First-principles data

SrTeO$_4$, (100) surface slab, approximately 8 Å thick, with S on the outermost O sites; vdW-DF3-opt2; work function φ: 5.5 eV
GaSnBi, (110) surface slab, approximately 12 Å thick, with Zn on the outermost Ga sites; r2SCAN; work function φ: 4.1 eV
rhombohedral La$_2$Pd$_6$P in No. 166, (0001) surface, 17.0 Å thick layer; OFR2; work function φ: 4.1 eV
tetragonal Ni$_4$ZnAl$_3$ in No. 123, (110) surface, 4.0 Å thick layer; r2SCAN; work function φ: 4.7 eV
Mg4PdAl in I422, (100) surface, 6.7 Å film; r2SCAN; work function φ: 3.3 eV
Y$_3$Zn$_2$Ga, (110) surface slab, approximately 8 Å thick, with Sn on the outermost Ga sites; LDA; work function φ: 4.0 eV
tetragonal Sc$_4$SiSe$_3$ in No. 139, (100) surface, 13.5 Å thick layer; BEEF-vdW; work function φ: 3.5 eV
Nb8Ir in I4/mmm, (100) surface, 4.8 Å film; r2SCAN+SOC; work function φ: 3.8 eV
tetragonal Sr$_2$CaAu$_2$ in No. 127, (101) surface, 11.8 Å thick layer; HSE06; work function φ: 2.7 eV
Ta$_5$Mo$_4$Co, (110) surface slab, approximately 9 Å thick; r2SCAN; work function φ: 4.7 eV
Ru2AuAl3 in P4/mmm, (110) surface, 8.7 Å film; MS0; work function φ: 4.8 eV
monoclinic Pd$_8$Zn$_2$Sb in No. 12, (110) surface, 3.9 Å thick layer; HSE06; work function φ: 4.7 eV
hexagonal NiSn$_3$ in No. 176, (0001) surface, 7.9 Å thick layer; BLYP; work function φ: 3.8 eV
Ta2NbRu in Fm-3m, (110) surface, 13.5 Å film; PBEsol; work function φ: 4.5 eV
Ta3V2C5, (100) film, about 9 Å thick ({211} on the underlying cubic axes), with Nb for the outermost Ta; HSE06; work function φ: 4.0 eV
PdNiP in P4/nmm, (100) surface, 14.3 Å film; HSE06; work function φ: 5.2 eV